| crystal | space group | case | theory | result |
|---|---|---|---|---|
| Th-Zr-Fe compound ThZr2Fe9 | R-3m | (02-21) surface | r2SCAN | surface energy 2.2 J/m2 |
| Tb-Mg-Pd compound Tb2MgPd2 | P4/mbm | - | r2SCAN | density 8.31 g/cm³; energy above competing phases -1 meV/atom; states at Fermi level 0.69 per eV per atom |
| KTP-type silver titanyl phosphate | - | - | HSE06 | computed least direct gap 4.39 eV; computed band gap with spin-orbit coupling 4.25 eV; density 4.23 g/cm³; energy above competing phases 10 meV/atom |
| W-Cr compound WCr2 | I4/mmm | (2 1 3) surface | r2SCAN | work function 4.1 eV |
| barium platinum oxide Ba4PtO6 | R-3c | (01-12) surface | r2SCAN | surface energy 0.9 J/m2 |
| ZrSeS2 | P21/m | - | an optimally tuned hybrid with spin-orbit coupling | computed band gap 1.4 eV |
| monoclinic LiYO2 | P21/c | (10-1) surface | r2SCAN | ionization potential 5.2 eV |
| CaBeO2 | I-42d | - | HSE06 | computed least direct gap 6.74 eV; density 3.33 g/cm³; energy above competing phases 189 meV/atom |